First-principles data

| crystal | symmetry | method | remark | formation energy [eV/atom] |
|---|---|---|---|---|
| hafnium vanadium platinum sulfide (HfVPtS$_{6}$) | P3m1 | rVV10 | - | -1.00 |
| ZrVB4 | P6/mmm | AM05 | doubtful: it includes the strain energy of another functional's geometry | -0.95 |